First-principles data

| Crystal | Symmetry | Method | Remark | Formation enthalpy [eV/atom] |
|---|---|---|---|---|
| Ca2SnS3 | P-3m1 | DFT (LDA) | - | -1.71 |
| CsAuZnTe2 | Cmme, orthorhombic | r2SCAN+D4 | - | -0.68 |
| RhPd2Sn | P4/mmm, tetragonal | MACE-MPA-0 (machine-learned potential) | - | -0.39 |
| AlB3N3As | R3m, rhombohedral | RPA@r2SCAN | - | -0.49 |
| Hf4PbGe | I422, tetragonal | DFT-PBEsol | - | -0.31 |
| La2PdSi3 | Pmm2, orthorhombic | DFT (LDA) | doubtful: it includes the strain energy of another functional's geometry | -0.89 |
| barium metatantalate | P4/mmm, tetragonal | DFT-HSE06 | - | -3.06 |
| Ta3NbAs4O4 | P1, triclinic | DFT (LDA) | doubtful: it includes the strain energy of another functional's geometry | -1.48 |
| Sc2Ru3In | Cmmm, orthorhombic | PET-MAD-S 1.6 (machine-learned potential) | - | -0.43 |
| In4Al3P6Sb | Cm, monoclinic | PET-OMAD-S (machine-learned potential) | - | -0.30 |
| TaNbTe2 | P-62m | r2SCAN+SOC | - | 0.01 |
| SnGeIn2S5 | R3m, rhombohedral | vdW-DF3-opt1 | - | -0.56 |
| Cu4Fe2SiGeS8 | Pm | SevenNet-l3i5 (machine-learned potential) | - | -0.38 |
| InGe | Fd-3m, cubic | PET-OMAD-S (machine-learned potential) | - | 0.19 |
| Ni3In2Te2 | R-3m, rhombohedral | DFT-r2SCAN | - | -0.14 |
| Ti6PtAg | Pm-3 | mBEEF | - | -0.39 |